Simulation summary

Formula	Case	Functional	Remark	Result
film of NiSi₂ on Si (111), with segregated Se	-	r2SCAN	-	interfacial energy per unit area (γ_int) 0.51 J/m^2
Y₃Ge₅(0001)/Ge(111) interface with Si substituted for Ge	1.2 × 10¹⁴ atoms per square centimeter	r2SCAN	an idealized interface; this method failed its lab check	ΔE (substituting for Ge in bulk Y₃Ge₅, relative to the main interface site) 0.02 eV
CoAl (110)/HfO₂ (1̄11) (baddeleyite structure) stack	-	r2SCAN+rVV10 with HSE06 band edges	-	n-SBH 1.98 eV
Al₀.₂₅Ga₀.₇₅Sb/GaAs₀.₃₁₂₅Sb₀.₆₈₇₅ heterojunction, coherently strained to (001)-oriented In₀.₉₃₇₅Ga₀.₀₆₂₅As	-	HSE06 + SOC	-	band offset CBM(GaAs₀.₃₁₂₅Sb₀.₆₈₇₅) − CBM(Al₀.₂₅Ga₀.₇₅Sb) -0.503 eV; band offset VBM(Al₀.₂₅Ga₀.₇₅Sb) − VBM(GaAs₀.₃₁₂₅Sb₀.₆₈₇₅) 0.004 eV; calculated energy gap of Al₀.₂₅Ga₀.₇₅Sb 0.914 eV; calculated energy gap of GaAs₀.₃₁₂₅Sb₀.₆₈₇₅ 0.414 eV